Calculations on hexagonal RbLiCrO4 (#173) with DFT-r2SCAN yield a minimum chromium–oxygen bond distance d_min of 1.64 Å, a minimum lithium–oxygen bond distance d_min of 1.93 Å and a minimum rubidium–oxygen bond distance d_min of 2.95 Å.

Calculations on hexagonal YNi2Ir3 (#191) with DFT-r2SCAN yield a minimum nickel–iridium bond distance d_min of 2.51 Å and a minimum yttrium–nickel bond distance d_min of 2.99 Å.

With DFT-r2SCAN, we obtain for rhombohedral NaTl2IrO6 (#146) a minimum iridium–oxygen bond distance d_min of 1.94 Å, a minimum thallium–oxygen bond distance d_min of 2.20 Å and a minimum sodium–oxygen bond distance d_min of 2.26 Å.

Calculations on orthorhombic TiTaVIr (#47) with DFT-r2SCAN yield a minimum tantalum–vanadium bond distance d_min of 2.66 Å and a minimum titanium–iridium bond distance d_min of 2.66 Å.

With DFT-r2SCAN, we obtain for LaZnSn2 (P4/nmm) a minimum zinc–tin bond distance d_min of 2.77 Å, a dNN(Sn–Sn) of 3.16 Å and a minimum lanthanum–tin bond distance d_min of 3.29 Å.

Calculations on orthorhombic ZrNiCd (#63) with DFT-r2SCAN yield a dNN(Ni–Ni) of 2.49 Å, a minimum nickel–cadmium bond distance d_min of 2.64 Å and a minimum zirconium–nickel bond distance d_min of 2.66 Å.

Calculations on trigonal ZrTeSe (#156) with r²SCAN+rVV10 yield a minimum zirconium–selenium bond distance d_min of 2.69 Å and a minimum zirconium–tellurium bond distance d_min of 2.91 Å.

Calculations on SrPb2CrF8 (P-1) with r²SCAN+U yield a minimum chromium–fluorine bond distance d_min of 1.97 Å, a minimum lead–fluorine bond distance d_min of 2.39 Å and a minimum strontium–fluorine bond distance d_min of 2.47 Å.

With DFT-r2SCAN, we obtain for monoclinic ScZn5 (#12) a dNN(Zn–Zn) of 2.51 Å and a minimum scandium–zinc bond distance d_min of 2.87 Å.

Calculations on orthorhombic Na4CoAuO5 (#63) with r²SCAN+U yield a minimum cobalt–oxygen bond distance d_min of 1.75 Å, a minimum gold–oxygen bond distance d_min of 2.00 Å and a minimum sodium–oxygen bond distance d_min of 2.28 Å.

With DFT-r2SCAN, we obtain for orthorhombic YPdAs (#62) a minimum palladium–arsenic bond distance d_min of 2.62 Å and a minimum yttrium–arsenic bond distance d_min of 2.91 Å.

With r²SCAN+rVV10, we obtain for Ra5SrSe6 (C2/m) a minimum strontium–selenium bond distance d_min of 3.24 Å and a minimum radium–selenium bond distance d_min of 3.35 Å.

Calculations on NaCeP2O7 (Pnma) with r²SCAN+U yield a minimum phosphorus–oxygen bond distance d_min of 1.50 Å, a minimum sodium–oxygen bond distance d_min of 2.28 Å and a minimum cerium–oxygen bond distance d_min of 2.36 Å.

Calculations on tetragonal CuAg12Au3 (#123) with DFT-r2SCAN yield a dNN(Ag–Ag) of 2.81 Å, a minimum copper–silver bond distance d_min of 2.81 Å and a minimum silver–gold bond distance d_min of 2.89 Å.

With r²SCAN+U, we obtain for Cu3Mn(PO4)4 (Pm) a minimum phosphorus–oxygen bond distance d_min of 1.52 Å, a minimum copper–oxygen bond distance d_min of 1.80 Å and a minimum manganese–oxygen bond distance d_min of 1.87 Å.

Calculations on tetragonal Sc2MgZn3 (#123) with DFT-r2SCAN yield a minimum magnesium–zinc bond distance d_min of 2.86 Å and a minimum scandium–zinc bond distance d_min of 2.86 Å.